First-principles data

Al₇Cu₄NiRh₂ (space group C2/m); SOGGA (remark: doubtful: it includes the strain energy of another functional's geometry); heat of formation: -0.5 eV per atom
CuAsSe4 (space group I41md); PET-OMAD-S (machine-learned potential); heat of formation: 0.2 eV per atom
AgAl₃NiPtZr₃ (space group P6̄); PBEsol; heat of formation: -0.7 eV per atom
Cd₂Mg₂Se₃Te (space group Pm); PBEsol; heat of formation: -0.8 eV per atom
Ir₂RuZr (space group P4/mmm); SCAN; heat of formation: -0.7 eV per atom
AsPt₅Sc (space group P4/mmm); WC (remark: doubtful: it includes the strain energy of another functional's geometry); heat of formation: -0.8 eV per atom
Y2Hf2Co3 (space group R-3m); PBEsol; heat of formation: -0.3 eV per atom
Bi₅S₅Sn (space group C2/m); WC (remark: doubtful: it includes the strain energy of another functional's geometry); heat of formation: -0.2 eV per atom
Ga₅IrTi (space group P4/mmm); PET-OMat-S (machine-learned potential); heat of formation: -0.4 eV per atom
Al₂AsGa₂N₃ (space group P3m1); RPA@r2SCAN; heat of formation: -0.6 eV per atom
BeCdO₄Sn (space group I4̄); r2SCAN+D3(BJ); heat of formation: -1.9 eV per atom
CdSSeZn (space group Pmm2); TM (remark: doubtful: it includes the strain energy of another functional's geometry); heat of formation: -0.6 eV per atom